First-principles data

| Formula | Space group | Functional | Bulk modulus [GPa] |
|---|---|---|---|
| Sr3CoRh2Ir3Ge6 | F222 | MACE-MPA-0 (machine-learned potential) | 77 |
| NbYb2AsO8 | I-4m2 | DFT (r2SCAN) | 153 |
| RuSn2 | I4/mcm | DFT-PBEsol | 137 |
| Hg2CdSSe2 | Cmc2_1 | DFT-PBEsol | 54 |
| HgCsBrICl | P2_1/m | DFT-PBEsol | 6 |
| Al7RhRu6 | P4/mmm | hybrid DFT (HSE06) | 224 |
| H4Hg2N2BrCl | Pmm2 | r²SCAN+D3(BJ) | 34 |
| Zn5SSe4 | I-4 | DFT-PBEsol | 68 |
| Co3Rh3Ir3V2Ta | P-1 | DFT (r2SCAN) | 297 |
| AuV2 | Fmmm | DFT-PBEsol | 203 |
| Fe8Al3 | R-3m | EAM (force field) | 144 |
| Li2BrI | I-42d | SevenNet-l3i5 (machine-learned potential) | 15 |
| Nb2FeS6 | Cm | rVV10 | 51 |
| PdCo6 | P-3m1 | DFT-PBEsol | 236 |
| Mo2NbTa | Cmm2 | DFT-PBEsol | 234 |
| Sc6P3Sb2Bi | C2/m | PET-MAD-S 1.6 (machine-learned potential) | 79 |
| MoLiNa2O3F3 | R3 | CHGNet 0.3.0 (machine-learned potential) | 40 |
| SnZr6Mg | P-6m2 | DFT-PBEsol | 99 |
| SbAsSSe2 | Cm | PET-OMat-S+D3(BJ) (machine-learned potential) | 34 |
| PdNbTiHf | P4mm | DFT-PBEsol | 154 |
| NbPt4Pd2 | C2/m | DFT-PBEsol | 262 |
| AuY5Se4 | I4/m | DFT-PBEsol | 82 |
| Sn2AuCu5 | Amm2 | PET-OMat-S (machine-learned potential) | 101 |
| Sn2Zn2LaMg2 | R-3m | MACE-MPA-0 (machine-learned potential) | 51 |
| PtKCsTe2 | Imm2 | PET-OMat-S (machine-learned potential) | 21 |
| InAgSeTe | Cc | PET-MAD-S 1.6 (machine-learned potential) | 43 |
| Ga3SiCP2N | Pm | DFT-PBEsol | 129 |
| RhRuMgSi | F-43m | SevenNet-l3i5 (machine-learned potential) | 188 |
| PbAt2 | Cmc21 | DFT (LDA) | 17 |
| SnZn2Se4 | P-42m | PET-MAD-S 1.6 (machine-learned potential) | 42 |
| Ga4Co5Cr | P4/mmm | DFT-PBEsol | 206 |
| Co2YLa | Amm2 | DFT-PBEsol | 60 |